Computed values

Q: What does PBEsol give for a neutral uranium vacancy (V_U) in UMn4P2 (uranium manganese phosphide) (space group P42/mnm, No. 136) (28-atom simulation cell, with respect to the elemental phases) (remark: doubtful)?
A: The defect formation energy is 3.08 eV.

Q: What does HSE06 give for the (0 1 0) facet of MgZnS2 (magnesium zinc sulfide) (space group Pmc21, No. 26) (film thickness 6.8 Å)?
A: The ionization energy is 6.88 eV.

Task: estimate the HSE06+D3(BJ) result for a neutral native lanthanum interstitial (La_i) in La2Te5 (lanthanum telluride) (space group Cmcm, No. 63) (calculated in a cell of 28 atoms) (remark: doubtful: the cell, or its vacuum, may be too small for this result).
Answer: density of electronic states g(E) within roughly 0.4 eV on either side of the Fermi level 0.210 states/eV per atom

Task: estimate the r2SCAN result for intermetallic Hf2MoPd(1 1 0) (space group P4/mmm, No. 123) (film thickness 9.3 Å).
Answer: surface formation energy 2.20 J m-2

Q: What does LDA give for the (0 0 1) facet of CdHgTe2 (cadmium mercury telluride) (space group Pnma, No. 62) (film thickness 18.0 Å) (remark: doubtful: it includes the strain energy of another functional's geometry)?
A: The surface formation energy is 0.08 J m-2.

Q: What does PBEsol give for intermetallic RuRh2Pt (space group I-4m2, No. 119)?
A: The C13 is 221.1 GPa, the C33 is 481.1 GPa, the C44 is 219.6 GPa, the polycrystalline Poisson's ratio ν (Hill average) is 0.257, the longitudinal sound velocity vl (polycrystalline) is 6.023 km s⁻¹ and the transverse wave speed cT in a polycrystalline solid is 3.446 km s⁻¹.

Q: What does HSE06@PBE give for MgZn2Se2Te (space group P21, No. 4)?
A: The theoretical width of the largest electronic gap close to EF is 1.927 eV and the theoretical energy separation between the highest filled and lowest empty states is 1.927 eV.

Task: estimate the PBEsol result for intermetallic Ni2CuAl4 (space group C2/m, No. 12).
Answer: compression modulus 136 GPa

Q: What does PBEsol+DMFT give for a sodium dopant on a germanium site (Na_Ge) in FeGe2 (iron germanide) (space group I4/mcm, No. 140) (on 1 of 16 sublattice sites)?
A: The highest long-lived on-site d-electron moment in the paramagnetic (PM) phase is 1.130 μB and the largest instantaneous d-shell magnetic moment is 1.986 μB.

Task: estimate the PET-OMAD-S (machine-learned potential) result for intermetallic Zr3In2Al (space group P4/mmm, No. 123).
Answer: compression modulus 101 GPa

Task: estimate the r2SCAN+SOC result for intermetallic Sr2AgGa (space group Amm2, No. 38) (remark: doubtful: it includes the strain energy of another functional's geometry).
Answer: formation energy from the elements -0.34 eV per atom

Task: estimate the PBEsol result for a neutral oxygen vacancy (V_O) (site 2 of 6) in Ca2AgTeO6 (space group P1, No. 1) (calculated in a cell of 30 atoms).
Answer: density of electronic states g(E) within roughly 0.4 eV on either side of the Fermi level 0.150 states/eV per atom

Task: estimate the PBEsol result for the (11-20) facet of LiMnIrO6 (lithium manganese iridium oxide) (space group P312, No. 149) (film thickness 7.5 Å).
Answer: E_vac − EF 6.30 eV

Q: What does r2SCAN give for the (0 0 1) facet of SrAg2Te2 (strontium silver telluride) (space group C2/c, No. 15) (film thickness 10.1 Å)?
A: The EA is 3.02 eV.

Q: What does HLE16 give for a gold dopant on a phosphorus site (Au_P) in Mg2PN3 (space group Cmc21, No. 36) (on 1 of 6 sublattice sites) (remark: doubtful: the moment doesn't fit the electron count, so bands are partly filled on this k-mesh)?
A: The total spin magnetic moment of the cell is 2.761 μB and the maximum site-projected spin moment is 0.532 μB.

Q: What does PET-MAD-S 1.6 (machine-learned potential) give for Zr5BN4 (space group I4/m, No. 87)?
A: The formation energy from the elements is -1.75 eV per atom.

Q: What does HSE06 give for neutral antisite platinum on the silver sublattice (Pt_Ag) (next to 5 Ag and 7 Pt) in intermetallic Pt7Ag5 (space group Pmm2, No. 25) (Pt-rich limit, 36-atom supercell) (remark: doubtful: it includes the strain energy of another functional's geometry)?
A: The defect formation energy is 0.14 eV.

Task: estimate the r2SCAN result for a neutral iridium vacancy (V_Ir) in CaIr4Si2 (calcium iridium silicide) (space group P42/mnm, No. 136) (calculated in a cell of 28 atoms).
Answer: density of electronic states g(E) within roughly 0.4 eV on either side of the Fermi level 0.564 states/eV per atom

Task: estimate the r2SCAN+rVV10 result for H substituting for O in tetragonal zircon BiVO4 (space group I41/amd) (1 in 24).
Answer: total spin magnetic moment of the cell 1 μB and maximum site-projected spin moment 0.684 μB

Task: estimate the HSE06 result for the (11-20) surface of SrPdP (space group P-6m2) (10.2 Å film).
Answer: theoretical Eg 0.00 eV

Q: What does PBEsol give for Ti substituting for Nb (site 3 of 5) in Nb2AsP (space group C2) (1 in 16) (remark: doubtful)?
A: The substitutional energy is 0.01 eV.

Q: What does LDA+U give for VH4O2ICl (space group Cm) (remark: not the ground state)?
A: The maximum site-projected spin moment is 2.601 μB.

Q: What does r2SCAN give for Rb2LiRhH6 (rubidium lithium rhodium hydride) (space group P-3m1, No. 164)?
A: The electron band mass is 1.06 m0.

Task: estimate the r2SCAN result for K3ScTa2O9 (potassium scandium tantalum oxide) (space group P-3m1, No. 164).
Answer: density of electronic states g(E) within roughly 0.4 eV on either side of the Fermi level 0.561 states/eV per atom

Task: estimate the r2SCAN result for TiSiNbGe3 (space group C2, No. 5).
Answer: volume 15.6 Å^3/atom

Task: estimate the PBEsol result for a neutral germanium vacancy (V_Ge) in Ni4Ga3Ge (nickel gallium germanide) (space group R3, No. 146) (32-atom simulation cell, with respect to the elemental phases).
Answer: defect formation energy 2.08 eV

Q: What does PBEsol give for Fe3Ir (space group Pmmn) (remark: doubtful)?
A: The compression modulus is 236 GPa.

Q: What does r2SCAN give for MgIn2SnO6 (magnesium indium tin oxide) (space group R3, No. 146)?
A: The theoretical width of the largest electronic gap close to EF is 2.475 eV and the theoretical energy separation between the highest filled and lowest empty states is 2.475 eV.

Task: estimate the HSE06 result for the (10-11) facet of CaAg2S2 (calcium silver sulfide) (space group P-3m1, No. 164) (film thickness 9.5 Å).
Answer: EA 3.13 eV

Q: What does PBEsol give for intermetallic IrNi5(1 1 0) (space group C2/m, No. 12) (film thickness 12.8 Å)?
A: The E_vac − EF is 5.00 eV.

Task: estimate the HSE06+D3(BJ) result for a sheet of Nb3VTe8 (space group R-3m) (2 layers) (remark: not the ground state; doubtful).
Answer: E_vac − EF 4.90 eV

Task: estimate the LDA result for a neutral Si vacancy (site 2 of 7) in Si7C4Ge3 (space group P1) (28-atom cell).
Answer: density of electronic states g(E) within roughly 0.4 eV on either side of the Fermi level 0.212 states/eV per atom